{"formula": "surface reaction RuO4_ads → RuO3_ads + O_ads on Ru(10-15) with 8.9 × 10¹⁴ cm⁻² of preadsorbed NH", "case": "1.35 nm² cell", "xc": "r2SCAN+rVV10//rev-vdW-DF2", "remark": "the same calculation in rev-vdW-DF2 missed its lab check on clean surfaces' barriers; the layer rearranges into a higher form than its reference, and a lower one may exist; no saddle, as the path falls straight to the products; further bonds break past the saddle", "barrier along the proposed path, relative to the adsorbed reactant [eV]": 0.15, "highest energy on the proposed pathway, relative to the vapor-phase reactant [eV]": -5.03}
{"formula": "vacuum-separated HfO2 (010) slab containing 2 cation planes and constructed from the non-centrosymmetric orthorhombic structure (space group Pca2_1)", "case": "polar axis c, with 2 H2O taken up on each face per 26 Å² cell", "xc": "r2SCAN+rVV10", "remark": "this method missed its lab check", "E_surf (mean of both faces, relative to the crystal and free H2O at 0 K) [J/m^2]": -0.13}
{"formula": "elementary step CF2O* + * → CFO* + F* on Pt(111)", "xc": "RPBE//rev-vdW-DF2", "remark": "not checked against measurements", "reaction energy at infinite separation of the adsorbed species [eV]": 0.29}
{"formula": "N dangling bond bonded to three Ga in the Si3N4/GaN(1-100) interfacial region", "case": "1.1 Å into the GaN from interface 2", "xc": "TASK", "remark": "one site in one model; shallow levels aren't counted", "most stable defect charge state with the Fermi energy at the valence-band maximum of GaN [e]": 0.00, "equilibrium charge state with EF at the conduction band edge of GaN [e]": -1}
{"formula": "zinc-blende InP", "sg": "F-43m", "case": "Cd on In's site next to Sn on In's site, in its lowest form at each charge", "xc": "HSE06", "lowest principal value of the force dipole tensor at defect charge q = 0 (positive when it dilates the crystal) [eV]": -0.1, "median of the three elastic dipole tensor eigenvalues for the defect with charge 0 (positive when the crystal tends to expand) [eV]": 0.0, "maximum eigenvalue of the elastic dipole tensor Pij for q = 0 (positive = expansive) [eV]": 0.0}
{"formula": "GaN", "sg": "P63mc", "case": "recoiling N atom, wurtzite structure, bonded to 4 Ga, 192-atom cell at 0 K, kicked along [-0.79 -0.21 1 -0.34], 40° from pointing at a bonded neighbour, on a line that passes 1.2 Å from the Ga atom 1.5 Å ahead, one trajectory after a recoil of 42.8 eV", "xc": "r2SCAN molecular dynamics", "excess potential energy over the defect-free crystal at t = 2.32 fs [eV]": 3.27, "excess potential energy over the defect-free crystal at t = 3.73 fs [eV]": 8.02, "excess potential energy over the defect-free crystal at t = 5.2 fs [eV]": 11.71, "excess potential energy over the defect-free crystal at t = 7.88 fs [eV]": 11.46, "excess potential energy over the defect-free crystal at t = 11.75 fs [eV]": 15.09, "excess potential energy over the defect-free crystal at t = 17.07 fs [eV]": 17.08}
{"formula": "the aqueous cleavage of the Si-N bond of Si(CH3)(OH)2-NHSiH3 (a cluster model of SiCN) by two HF", "case": "3 further explicit waters, etchant at 1 mol/L, its parts already together, associative path", "xc": "ωB97M-V/SMD//B3LYP-D4", "remark": "this method missed its lab check; ωB97M-V's Si-N barriers are far below those from measured etch rates", "maximum Gibbs energy rise from the reactants or any minimum to a later transition state at 25 °C [kJ mol⁻¹]": 38.9, "decadic logarithm of the Eyring–Polanyi rate per bond in s⁻¹ at 25 °C with the pre-formed etchant complex at 1 mol dm⁻³": 6.0}
{"formula": "quartz-type germanium oxide", "case": "aluminum–nitrogen defect pair (Al_Ge–N_O), charge +1, spin 1/2, about C1 symmetry, nucleus: O with 1 N at 1.33 Å and 1 Ge at 1.88 Å, part of the defect, 1.33 Å from the atom with the most spin", "xc": "r2SCAN on HSE06 geometries", "remark": "in a test radical the isotropic part was over 25% off the all-electron value", "isotropic ¹⁷O hyperfine constant A_iso [MHz]": -47.9, "anisotropic part b of the ¹⁷O hyperfine interaction (A∥ = a_iso + 2b) [MHz]": -50.8}